Rb<sub>2</sub>PdF<sub>3</sub>Br in Amm2, no. 38 by vdW-DF3-opt1 (remark: doubtful) → orientationally averaged effective hole mass (harmonic average) 2.352 m_e
Cs<sub>2</sub>KNiF<sub>6</sub> in Fm-3m, no. 225, strontium replacing cesium (Sr<sub>Cs</sub>), 1 in 8 by GGA-PBEsol → ΔE<sub>sub</sub> -3.41 eV
In<sub>3</sub>Ga<sub>2</sub>N<sub>5</sub> in Cm, no. 8, silicon replacing nitrogen (Si<sub>N</sub>) (site 2 of 5), 1 in 15 by r²SCAN → cell parameter a 5.925 Å, b 3.422 Å, cell length c 14.46 Å, ⟨d<sub>NN</sub>⟩ (dopant site, 4-fold coordination) 2.452 Å, relative variation of the volume per atom 4.182 %
AgTeSe<sub>4</sub> in P2/c, no. 13 by GGA-PBEsol → volume 26.4 Å3/atom